Simulation summary

Within r2SCAN+SOC, a (100) slab of orthorhombic Pd$_{3}$Au$_{3}$Cu$_{2}$ (Immm) (7.8 Å film) is found to have an average DOS within approximately ±0.2 eV of the Fermi level of 0.467 states/eV per atom.

A Zr-for-Ti substitution (Zr$_\text{Ti}$) (12-fold site) in tetragonal Ti$_{3}$B$_{2}$ (P4/mbm) (1 in 18) was studied in LDA (remark: doubtful: it includes the strain energy of another functional's geometry), where its energy of substitution equals 0.79 eV.

V substituting for Zr (next to 6 S) in Zr3S4Se2 (P-3m1) (8.33% V) was studied in rVV10, where its net spin magnetic moment per cell equals 1.087 μB and its largest atomic spin magnetic moment equals 1.141 μB.

A Mo-for-Zn substitution (Mo$_\text{Zn}$) in stannite Cu$_{2}$ZnSnS$_{4}$ (1 in 5) was studied in LDA (remark: doubtful: it includes the strain energy of another functional's geometry), where its energy of substitution equals 1.88 eV.

A (100) film of HfZrCoAs (about 10 Å thick (on the ordered crystal's own axes), with P for the outermost As) was studied in HSEsol, where its average DOS within approximately ±0.2 eV of the Fermi level equals 0.468 states/eV per atom, its spin polarization around the Fermi energy equals 27.15 % and its largest atomic spin magnetic moment equals 0.958 μB.

Within HSE06, a (001) slab of tetragonal MnPd$_{4}$ (I4/m) (7.8 Å film) (remark: not the ground state) is found to have a calculated VBM–CBM gap of 0.00 eV.

Within PBEsol, tetragonal Pd$_{7}$CuAs$_{2}$ (I4/mmm) is found to have an E$_{form}$ of -0.27 eV/atom.

A (001) film of PtNi$_{2}$ (about 11 Å thick, with Co for the outermost Ni) was studied in HSE06 (remark: doubtful: the cells may be in different spin or electronic states, so their differences needn't come from the stated change), where its average DOS within approximately ±0.2 eV of the Fermi level equals 0.387 states/eV per atom, its spin polarization around the Fermi energy equals -43.90 % and its largest atomic spin magnetic moment equals 2.170 μB.

The (100) surface of BaPdSi3 (I4mm) (6.6 Å film) was studied in AM05, where its calculated VBM–CBM gap equals 0.00 eV.

monoclinic NbPt$_{6}$Ni$_{2}$ (C2/m) was studied in WC, where its average DOS within approximately ±0.2 eV of the Fermi level equals 0.988 states/eV per atom.

Within MACE-MPA-0 (machine-learned potential), a (110) slab of cubic K$_{3}$ReH$_{6}$ (Fm-3m) (9.0 Å film) is found to have a surface energy σ of 0.28 J m⁻².

hexagonal K$_{3}$AgF$_{4}$ (P6$_{3}$/mmc) was studied in HSE06, where its atomic volume equals 18.2 A^3/atom.